An O atom (bonded to 1 In, 1 Ga and 1 Zn; 3.24 Å from the defect) at an O vacancy (charge 0; the missing O was bonded to 2 Ga and 1 Zn; nearest metals In at 2.1 Å, Zn at 2.1 Å, Ga at 2.2 Å, Ga at 2.9 Å and In at 3.2 Å) in amorphous InGaZnO4 was studied in LAK on r²SCAN geometries (remark: such values missed their lab check; a learned potential made the glass; the sign means little, as η is near 1), where its quadrupole coupling C_Q of ¹⁷O equals 5.01 MHz. The recoil ejection of P from the surface of (110) face of GaP with no adsorbed species (P sitting 0.01 Å below the top atom, 3-fold coordinated to substrate Ga, one run after a 8.15 eV kick straight out along the normal, lateral cell area 1.25 nm², 0 K) was studied in r²SCAN molecular dynamics, where its gain in potential energy (at 7.69 fs) equals 0.87 eV, its gain in potential energy (at 16.18 fs) equals 2.70 eV, its gain in potential energy (at 24.52 fs) equals 4.16 eV, its gain in potential energy (at 36.72 fs) equals 5.21 eV, its gain in potential energy (at 51.26 fs) equals 5.77 eV and its gain in potential energy (at 70.74 fs) equals 6.03 eV. Within ωB97M-V//ωB97X-D3(BJ), AsHBr⁺ → AsBr⁺ + H (gas phase) (remark: not checked against measurements) is found to have a dissociation energy at 0 K of 2.71 eV. a vacuum-separated HfO2 (011) slab containing 8 cation planes and constructed from the non-centrosymmetric orthorhombic structure (space group Pca2_1) (polar axis ∥ c, biaxial strain ε = +3%, 1 × (OH⁻ on the +P face, H⁺ on the −P face) added per 39 Å² surface cell) was studied in r²SCAN+rVV10 (remark: not checked against measurements; sensitive to the arrangement of H; the k-mesh can miss a band edge), where its electron affinity (from the bulk band edge, polarization's positive face) equals 2.68 eV and its electron affinity (from the bulk band edge, polarization's negative face) equals 0.87 eV. the reaction CH3N(CH3)CHC* → N(CH3)2* + CHC* on Al/Ni-terminated NiAl(110) was studied in RPBE//rev-vdW-DF2 (remark: not checked against measurements), where its reaction energy (each species adsorbed separately) equals 0.60 eV. An O atom (neighbours Zn at 1.97 Å (which has 4 O), Zn at 1.98 Å (4 O), Zn at 2.00 Å (4 O), Zn at 2.02 Å (4 O)) in a-In-Zn-O (cation ratio In:Zn = 1:2) (quenched structure 1, no defects) was studied in DFT-r2SCAN (remark: not checked against measurements; a learned potential made the glass), where its initial-state O 1s binding-energy shift (relative to its element's mean in the defect-free film) equals 0.40 eV. Within harmonic transition-state theory on r²SCAN+rVV10//rev-vdW-DF2, the reaction CH3* + O* → CH2* + OH* on the Mo(110) surface (remark: the same calculation in rev-vdW-DF2 missed its lab check on barriers) is found to have a log10 of the forward rate constant in s⁻¹ (200 °C, per site at unit coverages) of -1.2, a log10 of the forward rate constant in s⁻¹ (300 °C, per site at unit coverages) of 1.3, a log10 of the forward rate constant in s⁻¹ (400 °C, per site at unit coverages) of 3.1 and a log10 of the backward rate constant in s⁻¹ (300 °C, per site at unit coverages) of 7.8. One Kr atom in phosphosilicate glass (P/Si molar ratio 0.125, simulated as Si32P4O74) was studied in PBE0-D3(BJ) on r²SCAN+rVV10 geometries (remark: not checked against measurements; the glass is a bond-switching model; in some cells the gas only turns or shifts at the saddle, or counted from a lower form of the glass), where its barrier to permeation (highest point of the easiest path through the glass, relative to the free gas, median over 5 cells) equals 1.54 eV and its barrier to diffusion (highest point of the easiest path through the glass, relative to the lowest site, median over 5 cells) equals 1.72 eV. one Re atom on free-standing pristine monolayer 1H-MoS2 (where it lands) was studied in r²SCAN+rVV10, where its Bader charge of Re equals 0.66 e, its Hirshfeld moment of Re equals 1.66 μB, its net spin moment equals 3 μB, its shortest Re-S distance equals 2.21 Å and its shortest Re-Mo distance equals 2.85 Å. Within scalar-relativistic MP2, the Ti + Os system (two neutral atoms in free space) (lowest electronic state found, head-on collision, vs. center-of-mass energy) (remark: not checked against measurements; lacks spin-orbit coupling, which matters here; far from CCSD(T), as second order isn't enough) is found to have a distance of closest approach (at 1 eV) of 1.441 Å, a distance of closest approach (at 3 eV) of 1.417 Å, a distance of closest approach (at 10 eV) of 1.349 Å and a distance of closest approach (at 30 eV) of 1.230 Å. One NH3 molecule in hydrogenated a-SiCN containing 21 atom % H (Si46N32C26H28 supercell) (min.-energy site, 1 cell, d(center–nearest atom) = 0.46 Å in pristine glass, min. contact d(H···N) = 1.43 Å) was studied in r²SCAN+rVV10 (remark: not checked against measurements; the glass is a bond-switching model; bonds of the glass change; for the intact gas, which may also react with the glass; counted from a lower form of the glass), where its solution energy (from the free gas, negative if bound) equals -0.88 eV and its zero-point correction to the solution energy equals 0.10 eV. t-phase ZrO2 (P42/nmc) with 6.25% Er (cation-site basis) and 1.56% compensating O vacancies (O-site basis) (epitaxially strained to the (111) plane of the polar phase at +2% biaxial strain, in its own lowest-energy orientation, single Zr30Er2O63 SQS) was studied in r²SCAN+rVV10 (remark: the tetragonal cell is distorted, and is tetragonal only on average), where its mean Bader charge of Er equals 2.23 e, its mean Bader charge of Zr equals 2.69 e and its mean Bader charge of O equals -1.35 e. Within HSE06-D3(BJ)//r²SCAN+rVV10, the etch step (*N)SiF3 + H2O(g) + H2O(g) → *NH + H2O(g) + SiF3(OH)(g) (H2O breaking the last Si-N back bond, with a second H2O as the proton's relay; once the site has reacted with 2 HF; the site also has a dative bond) on β-Si3N4(0001) terminated with 6.0 NH2/nm² and 6.0 NH/nm² (surface unit cell of 1.50 nm²) (remark: not checked against measurements; other bonds change too; the by-product is still bonded; the reference surface relaxed to a lower form) is found to have a reaction energy (from the separated reactants to the adsorbed products, before desorption) of -1.53 eV and a desorption energy of both gaseous products of 1.38 eV. The reaction H* + H* → H2(g) (recombinative desorption) at neighbouring atoms of two dimers in one row (Si-H and Si-H) on otherwise clean Si(001)-2×1 with one C atom substituted at the nearest equivalent top-layer site that is not bonded to the site (surface cell area 2.36 nm²) was studied in rev-vdW-DF2//r²SCAN+rVV10 (remark: not checked against measurements; a bare dimer is flat rather than buckled in some state; a state with two lone dangling bonds may have a lower, spin-polarized form; includes a rearrangement after desorption), where its desorption energy of the gaseous product equals -0.36 eV. a dangling bond of Si3≡Si• type near the Si(001)/Si2N2O interface (1.0 Å into the Si from interface 2, total charge 0, reaction: Si• + H2 → Si-H + H) was studied in DFT-r2SCAN (remark: one path at one site in one model; the released atom ends up bonded, not free; an end point may not be fully relaxed; the same calculation in HSE06 missed its lab check), where its forward barrier equals 0.80 eV. Within LAK on r²SCAN geometries, an O atom (bonded to 2 In and 1 Ga; 3.48 Å from the defect) at an O vacancy (charge 0; the missing O was bonded to 2 In and 2 Zn; nearest metals Zn at 1.7 Å, In at 2.0 Å, Zn at 2.3 Å, In at 2.5 Å and In at 3.2 Å) in amorphous In-Ga-Zn oxide (In:Ga:Zn = 3:1:2) (remark: such values missed their lab check; a learned potential made the glass; it may ionize in a larger cell) is found to have a quadrupole coupling C_Q of ¹⁷O of 5.08 MHz. Within rev-vdW-DF2, the reaction CHCCHCHCCHO* → CHCCHCHC* + HCO* on W(110) (remark: not checked against measurements) is found to have a reaction energy (each species adsorbed separately) of -0.42 eV. Within transition-state theory on rev-vdW-DF2//r²SCAN+rVV10, the reaction RuO4 → RuO3* + O* at a full inhibitor layer of N,N-dimethylaniline (bound by PhNMe2 → C8H10N* + ½ H2; 1.9 per nm²) on bare Ru(0001) surface (A = 1.57 nm², P = 10 Pa) (remark: not checked against measurements; from a constrained structure, not a true saddle; its electronic state is in doubt; other bonds change too; the inhibitors move aside, over an unknown barrier; with estimated vibrations) is found to have a Arrhenius activation energy of the reaction from the adsorbed state (250 °C) of 0.14 eV, a log10 of the rate constant of the reaction from the adsorbed state in s⁻¹ (250 °C) of 11.9 and a log10 of the reverse rate constant in s⁻¹ (250 °C) of -0.6. The reaction Ga(CH3)3(g) → Ga(CH3)2* + CH3* (dissociative adsorption) at two bonded surface atoms (bare Ge and bare Ge) on otherwise H-terminated Ge(110) (surface cell area 1.36 nm²) was studied in RPBE//r²SCAN+rVV10 (remark: not checked against measurements), where its adsorption energy before reaction (negative if bound) equals 0.15 eV and its reaction energy (from the separated reactants to the product) equals -0.90 eV. Within DFT-HSE06, an adatom of Ge on free-standing puckered monolayer GeS (remark: not checked against measurements) is found to have a binding energy of the free neutral atom to the sheet (positive if bound) of 2.10 eV. Within r²SCAN-D4//ωB97X-D3(BJ), gaseous Ti(C5Me5)(OMe)⁻ (doublet, anion of: methoxo(pentamethylcyclopentadienyl)titanium) (remark: a ground state's spin is unsure; more diffuse functions might bind the anion more) is found to have an electronic energy of the quartet relative to the doublet of -0.07 eV. The initial uptake of Hf(NO3)4 with no inhibitor on W native oxide (a-WO3 model, OH coverage 4.1 nm⁻²) versus a-SiO2 (OH coverage 4.1 nm⁻²) (10 Pa precursor partial pressure) was studied in transition-state theory on ωB97M-V//r²SCAN+rVV10 (no better than guessing on published processes) (remark: r2SCAN+rVV10 missed its lab check on sticking probabilities; first steps on ideal surfaces, not a film's selectivity; one patch of a glass that a learned potential made; the slab has a lower form; this approach missed its lab check on selectivity; uptake on oxidised W may be too high), where its log10 of the uptake rate on oxidised W over that on SiO2 (250 °C) equals 2.0 and its log10 of the uptake rate on oxidised W over that on SiO2 (350 °C) equals 2.7. Within rev-vdW-DF2, SiBr4 adsorbed on bare TiN(100) (coverage 0.86 per nm², intact) (remark: the same calculation in r2SCAN+rVV10 missed its lab check; partly dissociated, with a bond stretched by over 18%; at best metastable, as a reacted form is lower in r2SCAN+rVV10) is found to have an adsorption energy (negative if bound) of -2.47 eV. Within DLPNO-CCSD(T)/CBS//B3LYP-D4 plus ωB97M-V/SMD solvation, the aq. reaction producing Si(OH)3(NH2) + H2O from NH3 + Si(OH)4 (un-ionized molecules at 1 M in pure water, without explicit solvation) (remark: checked against only a few measurements) is found to have a Gibbs energy of reaction at 25 °C of 44.9 kJ/mol.